Simulation summary

crystal; case; method; remark; average Bader charge per cation in cation layer 7 from the P+ surface [e]; average Bader charge per cation in cation layer 8 from the P+ surface [e]
free-standing ZrO2 slab (parent phase: polar orthorhombic Pca21, orientation: (011), cation layers: 8); polar axis c, in-plane lattice relaxed, with areas as cut, with 1 × (OH⁻ added on the positive face and H⁺ added on the negative face) per 38 Å² cell; r2SCAN+rVV10; not checked against measurements; 2.69; 2.62
free-standing Hf0.5Zr0.5O2 slab (parent phase: polar orthorhombic Pca21, orientation: (101), cation layers: 8); polar axis c, Hf and Zr in alternate planes, at -1.5% biaxial strain, bare, faces named by its polarization as cut; r2SCAN+rVV10; "not checked against measurements; the film left that phase as it relaxed, and what it became depends on the search"; 2.64; 2.59